Calculated properties

Q: What does HSEsol, of the electrons alone, at long wavelengths give for ReOsGaAl2Si [C2]?
A: The n_max − n_min is 0.470 and the RI is 4.205.

Task: estimate the DFT (r2SCAN) result for Ta9Ru7 [Pm-3m].
Answer: V/N 15.9 Å³/atom

Task: estimate the DFT (r2SCAN) result for NbVTc2 [Fm-3m].
Answer: G 123 GPa and Young modulus 318 GPa

Experiment gives Th3As4 (I-43d) a thermal conductivity of 5.44 W/(m K).
Q: What does DFT (r2SCAN) give for Th3As4 [I-43d] (temperature: 300)?
A: The largest principal value of the r2SCAN BTE lattice thermal conductivity tensor at room temperature is 3.26 W/m·K, the κ_L (avg., isotopically pure, 300 K, r2SCAN-BTE) is 3.26 W/m·K, the 4-phonon to total scattering rate ratio for heat-carrying modes (phonon BTE, r2SCAN, 300 K) is 3.9 %, the phonon MFP at 50% of cumulative κ_L at room temperature from the Boltzmann transport equation with r2SCAN is 29.0 nm, the a-axis lattice thermal conductivity at room temperature (r2SCAN, phonon BTE) is 3.26 W/m·K and the lattice thermal conductivity along the b axis at room temperature (BTE, r2SCAN) is 3.26 W/m·K.